Simulation summary

Q: What does rev-vdW-DF2 give for RhF6/Rh(111) (remark: this method missed its lab check)?
A: The adsorption energy (negative values indicate binding) is -4.08 eV and the E_form (ref. Rh(s), HF(g), H2(g)) is 3.21 eV.

Q: What does binary-encounter-Bethe (BEB) theory on Hartree-Fock orbitals with an ωB97M-V threshold give for gaseous SiMe(OEt)2 (name: diethoxo(methyl)silicon) (remark: not checked against measurements)?
A: The peak total electron-impact ionisation cross-section is 19.1 Å² and the incident electron energy at maximum ionization cross section is 78 eV.

Task: estimate the LAK with a full core hole on r2SCAN geometries result for an O atom (neighbours Zn at 1.90 Å (which has 3 O), Ga at 1.94 Å (4 O), Zn at 1.98 Å (4 O), In at 2.48 Å (6 O)) in low-density a-InGaZnO4 (ρ = 4.75 g/cm³) (defect-free, melt-quenched sample 2, broadened by 1 eV, energy scale aligned to the experimental peak of ZnO) (remark: not checked against measurements; a learned potential made the glass).
Answer: oxygen K-edge photoabsorption cross section at peak 1 of 3 0.90 Mb, X-ray absorption cross-section σ at the 2nd of 3 O K-edge peaks 1.13 Mb and O K-edge absorption cross section at the 3rd of 3 peaks 0.35 Mb

Q: What does transition-state theory on r2SCAN+rVV10 give for the reaction Si-O + H2O → Si-OH + H-O of one molecule with one Si-O bond in amorphous SiO2 (at one 1.63 Å bond picked as typical, with the attacked Si bonded to 4 O, and the leaving O to 2 Si at an angle of 142° to the bond) (remark: not checked against measurements; a learned potential made the glass; rough, as the saddle's unstable mode wasn't resolved; no tunnelling or back reaction)?
A: The log10(A/s⁻¹) at 900 °C (ZPE term included in A) is 10.8.

Task: estimate the harmonic transition-state theory on r2SCAN+rVV10//rev-vdW-DF2 result for the dissociation of adsorbed BH2Br into adsorbed BH2 and Br on Mo(321) (remark: the same calculation in rev-vdW-DF2 missed its lab check on barriers).
Answer: 200 °C forward rate constant, log10(k/s⁻¹) 12.7, 300 °C forward rate constant, log10(k/s⁻¹) 12.7, 400 °C forward rate constant, log10(k/s⁻¹) 12.7, base-10 logarithm of the per-site reverse rate constant in s⁻¹ at 300 °C and unit coverages -2.4 and log₁₀ of the surface reaction probability per collision from the gas phase at 300 °C 0.0

Q: What does DD-PBE0 on HSE06 geometries give for the point defect Ti_Hf in monoclinic HfO2 (charge -1, spin 1/2, about C1 symmetry, nucleus: O with 1 Ti at 2.03 Å and 2 Hf at 2.03 to 2.09 Å, 2.03 Å from the atom with the most spin)?
A: The isotropic ¹⁷O hyperfine constant A_iso is 4.35 MHz, the ¹⁷O dipolar hyperfine coupling T (A∥ = a_iso + 2T) is -1.92 MHz, the nuclear quadrupole coupling constant of ¹⁷O is -1.09 MHz and the spin density integrated over the atom's Voronoi cell is 0.014 electrons.

Task: estimate the optB88-vdW//rev-vdW-DF2 result for C6H6 adsorbed on Si-terminated tetragonal MoSi2(112) precovered with 16.9 Si per nm² (1.24 nm² cell) (remark: the same calculation in rev-vdW-DF2 missed its lab check on clean surfaces; the surface itself rearranges; the layer rearranges into a lower form than its reference; the layer has a lower arrangement that the search missed).
Answer: adsorption energy (negative values indicate binding) -0.84 eV and weakening of adsorption relative to the clean surface (positive if weaker) 0.03 eV

Q: What does r2SCAN+rVV10 give for a C atom (bonded to 3 H and C) of intact adsorbed EtCOOH on bare NiAl(110) (coverage 1.08 per nm²)?
A: The carbon–hydrogen bond length is 1.09 Å, the bond length d(C-C) is 1.52 Å and the height h above the top non-H atom of the adsorbate-free slab is 4.6 Å.